{"compound": "HfO2", "space_group": "Pca21", "system": "La on Hf's site next to Mg on Hf's site, charge 0, spin 1/2, about C1 symmetry, nucleus: Hf with 7 O at 2.05 to 2.22 Å, 2.17 Å from the atom with the most spin", "method": "r2SCAN on HSE06 geometries", "remark": "the electron may be partly the host's own", "net spin on the atom (in its Voronoi cell) [electrons]": -0.013}
{"compound": "4H-SiC", "space_group": "P6_3mc", "system": "carbon-silicon pair (C_Si–Si_C), 4H polytype, charge +1, spin 1/2, on the hexagonal site of C and the quasi-cubic site of Si, about Cs symmetry, nucleus: Si with 1 C at 1.84 Å and 3 Si at 2.21 to 2.27 Å, part of the defect and with the most spin", "method": "DFT-HSE06", "net spin on the atom (in its Voronoi cell) [electrons]": 0.271, "net s spin on the atom (in its PAW sphere) [electrons]": 0.004, "net p spin on the atom (in its PAW sphere) [electrons]": 0.135, "net d spin on the atom (in its PAW sphere) [electrons]": 0.011}